Li3MgSn4 (space group P4/mmm, #123) / isotropic Eliashberg theory in r²SCAN / superconducting temperature by isotropic Eliashberg theory in r2SCAN: 1.2 K
OsRhAs2 (space group Pmn2_1, #31) / isotropic Eliashberg theory in r²SCAN / superconducting temperature by isotropic Eliashberg theory in r2SCAN: 2.0 K
LiY2MgRh8 (space group P-4m2, #115) / isotropic Eliashberg theory in r²SCAN / superconducting temperature by isotropic Eliashberg theory in r2SCAN: 7.9 K
IrPtP (space group F-43m, #216) / isotropic Eliashberg theory in r²SCAN / superconducting temperature by isotropic Eliashberg theory in r2SCAN: 7.6 K
ZrCuSi2 (space group P4/nmm, #129) / isotropic Eliashberg theory in r²SCAN / superconducting temperature by isotropic Eliashberg theory in r2SCAN: 0.3 K